First-principles data

1. AlN(10-10) with one NH2 adsorbed at each top-layer Al site and one H at each top-layer N site, Zn atom (in C2H5Zn; bonded to C, and to 2 N of the surface) of the adsorbed product of the step N-H* + ZnEt2 → N-ZnEt* + C2H6, coverage 1.08 per nm²: r2SCAN ΔSCF on r2SCAN+rVV10 geometries (remark: not checked against measurements; the product may have lower forms) Zn 2p3/2 BE shift referenced to Zn bonded to 2 C in the free diethylzinc molecule -2.32 eV, initial-state part of the Zn 2p3/2 shift (relative to Zn bonded to 2 C in gaseous ZnEt2) -0.97 eV, final-state (screening) part of the Zn 2p3/2 shift (relative to Zn bonded to 2 C in gaseous ZnEt2) -1.35 eV